{"formula": "AlGaN (Al content 37.5%)/In₀.₁₈₇₅Al₀.₅Ga₀.₃₁₂₅N grown on GaN(0001)", "xc": "HSE06 + spin-orbit coupling", "remark": "this method failed a lab check: barrier for holes", "E_v(Al₀.₃₇₅Ga₀.₆₂₅N) - E_v(In₀.₁₈₇₅Al₀.₅Ga₀.₃₁₂₅N) [eV]": -0.104}
{"formula": "ZnTe/In₀.₁₂₅Al₀.₁₂₅Ga₀.₇₅Sb grown on Al₀.₇₅Ga₀.₂₅Sb(110)", "xc": "HSE06 + spin-orbit coupling", "E_v(ZnTe) - E_v(In₀.₁₂₅Al₀.₁₂₅Ga₀.₇₅Sb) [eV]": -0.744, "calculated band gap E_g of ZnTe [eV]": 1.871, "calculated band gap E_g of In₀.₁₂₅Al₀.₁₂₅Ga₀.₇₅Sb [eV]": 0.609}
{"formula": "InP/Cd0.0625Mg0.9375Se on InP(110)", "xc": "HSE06 + spin-orbit coupling", "E_v(InP) - E_v(Cd₀.₀₆₂₅Mg₀.₉₃₇₅Se) [eV]": 1.271, "calculated band gap E_g of InP [eV]": 1.384, "calculated band gap E_g of Cd₀.₀₆₂₅Mg₀.₉₃₇₅Se [eV]": 3.330}
{"formula": "ZnSeTe (Te content 6.25%)/Ge grown on Ge(110)", "xc": "HSE06 + spin-orbit coupling", "E_v(ZnSe₀.₉₃₇₅Te₀.₀₆₂₅) - E_v(Ge) [eV]": -1.395, "calculated band gap E_g of ZnSe₀.₉₃₇₅Te₀.₀₆₂₅ [eV]": 2.186, "calculated band gap E_g of Ge [eV]": 0.716}
{"formula": "Al0.3125Ga0.6875N/Al0.875Ga0.125N on GaN(0001)", "xc": "HSE06 + spin-orbit coupling", "remark": "this method failed a lab check: barrier for holes", "E_v(Al₀.₃₁₂₅Ga₀.₆₈₇₅N) - E_v(Al₀.₈₇₅Ga₀.₁₂₅N) [eV]": 0.239}
{"formula": "SrSn₀.₇₅Ti₀.₂₅O₃/PbTiO₃ grown on SrSn₀.₇₅Ti₀.₂₅O₃(001)", "xc": "a dielectric-dependent hybrid + spin-orbit coupling", "E_v(SrSn₀.₇₅Ti₀.₂₅O₃) - E_v(PbTiO₃) [eV]": -1.528, "calculated band gap E_g of SrSn₀.₇₅Ti₀.₂₅O₃ [eV]": 5.160, "calculated band gap E_g of PbTiO₃ [eV]": 2.335}
{"formula": "β-AlIn₀.₂₅Ga₀.₇₅O₃/β-(Al₀.₃₇₅Ga₀.₆₂₅)₂O₃ grown on β-Ga₂O₃(001)", "xc": "a dielectric-dependent hybrid + spin-orbit coupling", "remark": "this method failed a lab check: barrier for holes", "E_v(β-AlIn0.25Ga0.75O3) - E_v(β-(Al0.375Ga0.625)2O3) [eV]": -0.096}
{"formula": "β-Ga₂O₃/β-AlGaO₃ grown on β-AlGaO₃(010)", "xc": "a dielectric-dependent hybrid + spin-orbit coupling", "remark": "this method failed a lab check: barrier for holes", "E_v(β-Ga₂O₃) - E_v(β-AlGaO₃) [eV]": 0.018}
{"formula": "Ca0.5Pb0.5Zr0.75Ti0.25O3/Ba0.5Pb0.5SnO3 on PbHf0.75Sn0.25O3(001)", "xc": "a dielectric-dependent hybrid + spin-orbit coupling", "E_v(Ca₀.₅Pb₀.₅Zr₀.₇₅Ti₀.₂₅O₃) - E_v(Ba₀.₅Pb₀.₅SnO₃) [eV]": 1.078, "calculated band gap E_g of Ca₀.₅Pb₀.₅Zr₀.₇₅Ti₀.₂₅O₃ [eV]": 3.234, "calculated band gap E_g of Ba₀.₅Pb₀.₅SnO₃ [eV]": 3.025}
{"formula": "SrSn₀.₅Ti₀.₅O₃/Sr₀.₅Pb₀.₅TiO₃ grown on SrTiO₃(001)", "xc": "a dielectric-dependent hybrid + spin-orbit coupling", "E_v(SrSn₀.₅Ti₀.₅O₃) - E_v(Sr₀.₅Pb₀.₅TiO₃) [eV]": -1.452, "calculated band gap E_g of SrSn₀.₅Ti₀.₅O₃ [eV]": 5.305, "calculated band gap E_g of Sr₀.₅Pb₀.₅TiO₃ [eV]": 2.535}
{"formula": "AgTa₀.₅Nb₀.₅O₃/LaAl₀.₇₅Y₀.₂₅O₃ grown on LaAl₀.₇₅Y₀.₂₅O₃(001)", "xc": "a dielectric-dependent hybrid + spin-orbit coupling", "E_v(AgTa₀.₅Nb₀.₅O₃) - E_v(LaAl₀.₇₅Y₀.₂₅O₃) [eV]": 0.791, "calculated band gap E_g of AgTa₀.₅Nb₀.₅O₃ [eV]": 2.631, "calculated band gap E_g of LaAl₀.₇₅Y₀.₂₅O₃ [eV]": 6.394}
{"formula": "In0.125Al0.875N/GaN on GaN(0001)", "xc": "HSE06 + spin-orbit coupling", "remark": "this method failed a lab check: barrier for holes", "E_v(In₀.₁₂₅Al₀.₈₇₅N) - E_v(GaN) [eV]": -0.465}
{"formula": "ZnCdSe (Zn content 68.75%)/GaAs₀.₀₆₂₅P₀.₆₂₅Sb₀.₃₁₂₅ grown on Ge(110)", "xc": "HSE06 + spin-orbit coupling", "E_v(Zn₀.₆₈₇₅Cd₀.₃₁₂₅Se) - E_v(GaAs₀.₀₆₂₅P₀.₆₂₅Sb₀.₃₁₂₅) [eV]": -0.905, "calculated band gap E_g of Zn₀.₆₈₇₅Cd₀.₃₁₂₅Se [eV]": 1.893, "calculated band gap E_g of GaAs₀.₀₆₂₅P₀.₆₂₅Sb₀.₃₁₂₅ [eV]": 1.511}
{"formula": "CaHf₀.₇₅Ge₀.₂₅O₃/Sr₀.₅Pb₀.₅TiO₃ grown on GdScO₃(001)", "xc": "a dielectric-dependent hybrid + spin-orbit coupling", "E_v(CaHf₀.₇₅Ge₀.₂₅O₃) - E_v(Sr₀.₅Pb₀.₅TiO₃) [eV]": -1.430, "calculated band gap E_g of CaHf₀.₇₅Ge₀.₂₅O₃ [eV]": 6.420, "calculated band gap E_g of Sr₀.₅Pb₀.₅TiO₃ [eV]": 2.601}
{"formula": "Ge/AlAs0.875P0.125 on GaAs(110)", "xc": "HSE06 + spin-orbit coupling", "E_v(Ge) - E_v(AlAs₀.₈₇₅P₀.₁₂₅) [eV]": 1.310, "calculated band gap E_g of Ge [eV]": 0.711, "calculated band gap E_g of AlAs₀.₈₇₅P₀.₁₂₅ [eV]": 1.987}
{"formula": "ZnSe/InGaAs (In content 31.25%) grown on GaAs(110)", "xc": "HSE06 + spin-orbit coupling", "E_v(ZnSe) - E_v(In₀.₃₁₂₅Ga₀.₆₈₇₅As) [eV]": -1.116, "calculated band gap E_g of ZnSe [eV]": 2.318, "calculated band gap E_g of In₀.₃₁₂₅Ga₀.₆₈₇₅As [eV]": 0.901}